DFT results

a shorted capacitor of wurtzite Zn0.67Mg0.33O (0001) between N-ended ZrN(111) electrodes, 8 cation planes thick, ordered alloy with zigzag chains of the rarer cation, rock-salt ZrN strained to fit the film, abrupt single-domain model, planes counted from the interface that the polarization points away from by r2SCAN+rVV10 (remark: not checked against measurements; an electrode reconstructed) -> average atoms-in-molecules (AIM) charge per cation in cation layer 1 1.39 e, average atoms-in-molecules (AIM) charge per cation in cation layer 2 1.40 e, average atoms-in-molecules (AIM) charge per cation in cation layer 3 1.41 e, average atoms-in-molecules (AIM) charge per cation in cation layer 4 1.41 e, average atoms-in-molecules (AIM) charge per cation in cation layer 5 1.41 e, average atoms-in-molecules (AIM) charge per cation in cation layer 6 1.41 e
the reaction Rh(CH2CHCH2)(CO)2* → Rh(CH2CCH2)(CO)2* + H* on Si-terminated MnP-type RhSi(011) (axes b < a < c) precovered with 12.6 Si per nm², 1.58 nm² cell by harmonic transition-state theory on RPBE//rev-vdW-DF2 (remark: an adsorbed state may be short-lived; the barrier may be too high, as the path starts above the reactants' lowest state; the search may have missed a lower arrangement of the layer; may be too fast, as any rise to the separated fragments isn't counted) -> log10 of the forward rate constant in s⁻¹ at 200 °C -7.4, log10 of the forward rate constant in s⁻¹ at 300 °C -3.8, log10 of the forward rate constant in s⁻¹ at 400 °C -1.2
HfZrO4 in Pc, W on Hf's site next to Y on Zr's site, an ordered alloy, in its lowest form at each charge by r2SCAN (remark: not checked against measurements) -> relaxation volume in charge state 0 2.6 Å3
free-standing (001) slab of monoclinic (P21/c) HfO2 with 6 cation layers, 2 × 1 lateral supercell, no passivation, Nb_Hf ×1 and N_O ×1 per 53 Å² cell, dopants in the mid-slab layers by LDA on r2SCAN+rVV10 geometries (remark: not checked against measurements) -> E_sol(Nb), monoclinic NbON consumed, monoclinic HfO2 released 0.613 eV per Nb, doping-induced change in vacuum-level offset (absolute value) 0.12 eV
clean (001)-oriented monoclinic HfO2 surface, surface Hf atom (bonded to 6 O, and to F of the adsorbate; 1.1 Å below the adsorbate-free surface's top heavy atom) beside reacted MoF6 (split into F4Mo (on Hf and O) and 2 × F (on Hf)), surface coverage 0.95 nm⁻² by r2SCAN+rVV10 (remark: the surface is metastable, as it has a lower form; other products may be lower) -> Hf-O bond length (min) 1.99 Å, maximum bond distance r_max(Hf–O) 2.33 Å, interatomic distance of the Hf-F bond (substrate to adsorbate) 2.20 Å
hydroxylated SrO-ended tetragonal SrTiO3(001) slab, 3.3 nm⁻² OH bridging two Sr plus 3.3 nm⁻² lattice OH, etch step *Sr + *OH + HF(g) + HF(g) → *Sr-F + HF(g) + H2O(g) (HF turning OH into H2O, with a second HF as the proton's relay, with its F going to Sr), A = 1.21 nm² per surface cell by r2SCAN+rVV10 (remark: not checked against measurements; the surface is metastable, as it has a lower form) -> E_rxn at the best site found, isolated reactants to isolated products -0.80 eV
step SiH3Cl* → SiH3* + Cl* on Cl-precovered NiSi(111) (Ni/Si termination, 6.9 Cl nm⁻²), lateral cell area: 1.16 nm² by harmonic transition-state theory on r2SCAN+rVV10//rev-vdW-DF2 (remark: the same calculation in rev-vdW-DF2 missed its lab check on clean surfaces' barriers; the layer rearranges into a higher form than its reference, and a lower one may exist; the surface itself rearranges; DFT didn't follow the whole path) -> lg(k_rev/s⁻¹) at 300 °C, site-normalised, unit coverages -2.1
initially bare Nb(110), after adsorbing 3.3 Br per nm², reaction Br(g) → Br(surface), 0.92 nm² cell by RPBE//r2SCAN+rVV10 (remark: r2SCAN+rVV10 missed its lab check) -> cumulative average reaction energy up to this coverage, starting from zero -3.87 eV
hexagonal AlTi2N in P63/mmc, No. 194, interstitial fluorine (F_{i}) diffusion, along the fastest axis, which lies in the (001) plane, F2 pressure of 1 bar, dilute-solution approximation, ignoring compound phases by RPBE + harmonic transition-state theory on rescaled r2SCAN geometries and vibrations (remark: not checked against measurements; one saddle of the network is mostly a move of host atoms, with an assumed prefactor; beyond the dilute limit, so only a formal value) -> base-10 logarithm of the permeability in atoms per meter per second at 100 °C 31.0, base-10 logarithm of the permeability in atoms per meter per second at 400 °C 25.3, base-10 logarithm of the permeability in atoms per meter per second at 800 °C 22.7
Cl on O's site in amorphous InGaZnO4 of low density (5.53 g/cm³), at an O site originally bonded to In at 2.14 Å, In at 2.18 Å, In at 2.25 Å, In at 2.26 Å by HSE06 (remark: a learned potential made the glass; not checked against measurements; one site in one model; one of its charges may have a lower form; the ion has left its site, so it's more like an interstitial near a neutral vacancy; in a larger cell the conduction band may take its electrons) -> (+/-) CTL below the CBM -0.55 eV
germanium-I, (B_{Ge}–Bi_{Ge}) defect complex, at the measured lattice, charge 0, atom: B with 3 Ge at 2.13 Å and 1 Bi at 2.41 Å, part of the defect by r2SCAN ΔSCF (remark: such values missed their lab check, which had only other elements; one k-point can split like atoms by about 0.3 eV) -> B 1s core-level binding energy shift relative to substitutional B on the Ge site in charge state -1 0.41 eV, initial-state term of ΔEB(B 1s) (reference: B on the Ge site, defect charge -1) 0.49 eV, final-state component of the B 1s CLS (vs. B_Ge with q = -1) -0.08 eV
SnF4 (001), ligand transfer F* + TiCl4 → Cl* + TiFCl3, which hands Cl to a top Sn atom (originally bonded to 6 F; already with 1 Cl in place of as many F), A = 1.65 nm² per surface cell by RPBE//r2SCAN+rVV10 (remark: r2SCAN+rVV10 missed its lab check on barriers; a lower path may exist; the product has a lower form; the saddle may be that of another motion) -> Ea,overall (largest rise from any state to a later one, incl. desorption) 0.96 eV
an N vacancy with added O near the interface of HfO2 on GaN(0001), 1.5 Å into the GaN from interface 1, the Ga face, (0001), of GaN against HfO2 by HISS (remark: one site in one model; its depth differs with its charge; the same calculation in HSE06 missed its lab check) -> Et − Ev (+1/-1), GaN 3.59 eV
amorphous indium gallium zinc oxide with an atomic ratio of In:Ga:Zn = 4:1:1, In atom (bonded to 6 O; 3.80 Å from the defect) at an O vacancy holding one H (charge +1; as H on metal; the missing O was bonded to 2 In, 1 Ga and 1 Zn; nearest metals Ga at 1.6 Å, Zn at 2.1 Å, In at 2.4 Å, In at 2.5 Å and Ga at 3.2 Å) by HSE06 on r2SCAN geometries (remark: such values missed their lab check, which had only other elements; a learned potential made the glass) -> ¹¹⁵In quadrupolar coupling constant C_Q 169 MHz
zinc-blende indium monophosphide, S_{i}, ground-state configuration along the migration path by PBEsol (remark: the same calculation in r2SCAN missed its lab check) -> lowest principal value of the force dipole tensor at defect charge q = 0 (positive when it dilates the crystal) 4.6 eV, intermediate principal elastic dipole component, charge 0 (sign convention: positive = expansive) 4.8 eV, elastic dipole tensor, max. principal value (q = 0, > 0 for expansion) 16.5 eV
diffusion of the O vacancy along the Σ3 (112)[1-10] symmetric tilt grain boundary in rock-salt MgO, charge 0 by DD-PBE0 (remark: the same calculation in r2SCAN missed its lab check) -> migration energy barrier in the [1-10] direction 2.93 eV, migration energy barrier in the [11-1] direction 2.93 eV
amorphous indium gallium zinc oxide with an atomic ratio of In:Ga:Zn = 1:2:1, O atom (bonded to 2 Ga and 1 Zn; 2.65 Å from the defect) at an O vacancy (charge 0; the missing O was bonded to 2 Ga and 2 Zn; nearest metals Ga at 1.3 Å, Zn at 1.8 Å, Zn at 2.0 Å, Ga at 2.4 Å and Ga at 3.2 Å) by r2SCAN (remark: such values missed their lab check; a learned potential made the glass; includes a lasting rearrangement of the glass) -> ¹⁷O quadrupolar coupling constant C_Q 5.69 MHz, electric field gradient asymmetry parameter 0.51
aluminium trifluoride, recoiling Al atom, α-AlF3 structure, bonded to 6 F, 176-atom supercell at 0 K, recoil about 3° from [10-10] and 40° from the nearest bond direction, passing 1.1 Å from the F atom 1.4 Å ahead, single trajectory at a 81 eV recoil by r2SCAN molecular dynamics -> number of displaced atoms remaining (interstitial, off-site or antisite) 8, number of same-species replacements 3, final distance of the primary recoil atom from its original lattice site 4.4 Å
(110) face of In0.5Ga0.5As with no preadsorbed species, etch step *AsH + HCl(g) → Cl (on 1 In) + *AsH-H (HCl splitting its H-Cl bond; once the site has reacted with 1 HCl), 1.46 nm² slab model by r2SCAN+rVV10 (remark: the alloy is an ordered stand-in) -> Δμz per cell (TS − initial surface, z pointing out of the surface) -0.21 e Å, Δμ⊥ per cell (initial surface → adsorbed products, outward positive) -0.24 e Å
cubic titanium(IV) carbide in Fm-3m, No. 225, I trapped at a vacancy of Ti, iodine with 6 C in its first coordination shell by r2SCAN (remark: not checked against measurements; the small cell strains the interstitial, raising its energy; the lone vacancy reconstructs, with host C displaced off the lattice sites) -> binding energy of interstitial iodine to the vacancy excluding ZPE (positive for attraction) 5.93 eV, ZPE-corrected binding energy of interstitial iodine to the vacancy (positive for attraction) 5.95 eV
Zn2SnO4 (P4122) with W on 6.25% of the Sn sites (7.7×10²⁰ cm⁻³), periodic array of neutral dopants, at the undoped r2SCAN lattice, no spin-orbit coupling by r2SCAN (remark: not checked against measurements; dopant states pin the Fermi level, so the carrier count is an estimate) -> centroid of the minority-spin W d resonance in the conduction band, measured from the valence band maximum 3.59 eV, lower edge of the minority-spin W d resonance in the conduction band relative to the valence band maximum 3.37 eV, maximum energy of the minority-spin W d level within the conduction band above the VBM 3.94 eV, fractional occupation of the conduction-band W d level in the minority spin channel 0.0 %, minority-spin W d conduction-band level weight on W 62 %
amorphous In-Ga-Zn oxide (In:Ga:Zn = 1:4:1), Ga atom (with a share of the trapped electrons; neighbours O at 1.93, 1.97, 2.05 and 2.09 Å; nearest metal Ga at 2.54 Å; 1.73 Å from the defect) at an O vacancy (charge 0; the missing O was bonded to 2 Ga; nearest metals Ga at 1.7 Å, Ga at 1.7 Å, Zn at 2.7 Å, Ga at 2.9 Å and Zn at 3.1 Å) by LAK on r2SCAN geometries (remark: such values missed their lab check; a learned potential made the glass) -> ⁷¹Ga C_Q -20.5 MHz, electric field gradient asymmetry parameter 0.14
α-cristobalite SiO2(101) slab bearing 4.9 single silanols (≡Si-OH) per square nanometer of surface, band of the bend of OH bonded to Si (mixed with the Si-O stretch of OH bonded to Si; motion of the slab's own bonds; the higher in wavenumber of 2 such; 4 modes per cell), A_cell = 1.6 nm² by PBEsol (remark: not checked against measurements) -> IR intensity per cell with the field normal to the surface 46 km/mol
amorphous ternary oxide containing gallium and zinc in a mole ratio of 5 to 1, O atom (bonded to 2 Ga and 1 Zn; 2.77 Å from the defect) at an O vacancy holding one H (charge +1; as H on metal; the missing O was bonded to 2 Ga and 1 Zn; nearest metals Ga at 1.7 Å, Zn at 2.0 Å, Ga at 2.5 Å, Ga at 2.8 Å and Ga at 3.2 Å) by LAK on r2SCAN geometries (remark: such values missed their lab check; a learned potential made the glass) -> ¹⁷O quadrupolar coupling constant C_Q 5.28 MHz